First-principles data

Task: estimate the DFT (r2SCAN) result for CaScIO6 in No. 163.
Answer: magnitude of e²qQ/h at the Sc site 18.4 MHz, position of the highest-frequency peak in the scandium NQR spectrum 3.95 MHz, I-site Vzz 0.91 ×10²¹ V/m², I quadrupolar asymmetry parameter ηQ 0.00, magnitude of e²qQ/h at the I site 15.1 MHz and position of the highest-frequency peak in the iodine NQR spectrum 4.54 MHz

Task: estimate the DFT (r2SCAN) result for Cs2NaAsO4 in No. 11.
Answer: magnitude of e²qQ/h at the As site 9.63 MHz and position of the highest-frequency peak in the arsenic NQR spectrum 4.98 MHz

Task: estimate the r2SCAN+U result for MgVSiO5 in No. 9.
Answer: magnitude of e²qQ/h at the V site 7.29 MHz, position of the highest-frequency peak in the vanadium NQR spectrum 1.53 MHz, Si-site Vzz 1.55 ×10²¹ V/m² and Si quadrupolar asymmetry parameter ηQ 0.39

Q: What does r2SCAN+U+rVV10 give for ZnCoI4 in No. 88?
A: The magnitude of e²qQ/h at the Co site is 3.11 MHz, the position of the highest-frequency peak in the cobalt NQR spectrum is 0.667 MHz, the I-site Vzz is -37.7 ×10²¹ V/m², the I quadrupolar asymmetry parameter ηQ is 0.68, the magnitude of e²qQ/h at the I site is 627 MHz and the position of the highest-frequency peak in the iodine NQR spectrum is 175 MHz.

Task: estimate the r2SCAN+rVV10 result for KSrP in No. 62.
Answer: magnitude of e²qQ/h at the Sr site 19.3 MHz, position of the highest-frequency peak in the strontium NQR spectrum 3.16 MHz, P-site Vzz 1.10 ×10²¹ V/m² and P quadrupolar asymmetry parameter ηQ 0.77

Q: What does r2SCAN+rVV10 give for RbKSnSe2S in P-1?
A: The magnitude of e²qQ/h at the K site is 0.950 MHz, the position of the highest-frequency peak in the potassium NQR spectrum is 0.519 MHz, the Sn-site Vzz is 12.1 ×10²¹ V/m², the Sn quadrupolar asymmetry parameter ηQ is 0.95, the S-site Vzz is -12.9 ×10²¹ V/m² and the S quadrupolar asymmetry parameter ηQ is 0.50.

Task: estimate the r2SCAN+rVV10 result for RbK2GaI4 in P2/m.
Answer: magnitude of e²qQ/h at the Ga site 1.04 MHz and position of the highest-frequency peak in the gallium NQR spectrum 0.559 MHz

Q: What does DFT (r2SCAN) give for BiPtS in No. 198?
A: The magnitude of e²qQ/h at the S site is 1.73 MHz and the position of the highest-frequency peak in the sulfur NQR spectrum is 0.864 MHz.

Q: What does r2SCAN+U give for GdPuO4 in No. 141?
A: The magnitude of e²qQ/h at the O site is 1.96 MHz and the position of the highest-frequency peak in the oxygen NQR spectrum is 0.522 MHz.

Task: estimate the DFT (r2SCAN) result for HfBeSi in P63/mmc.
Answer: magnitude of e²qQ/h at the Be site 0.072 MHz, position of the highest-frequency peak in the beryllium NQR spectrum 0.036 MHz, Si-site Vzz 0.63 ×10²¹ V/m² and Si quadrupolar asymmetry parameter ηQ 0.00

Task: estimate the DFT (r2SCAN) result for Ba4PdGa4 in No. 137.
Answer: magnitude of e²qQ/h at the Ga site 12.0 MHz and position of the highest-frequency peak in the gallium NQR spectrum 6.07 MHz

Q: What does r2SCAN+U+rVV10 give for C4H8N2NiO6 in No. 14?
A: The magnitude of e²qQ/h at the Ni site is 7.54 MHz and the position of the highest-frequency peak in the nickel NQR spectrum is 3.94 MHz.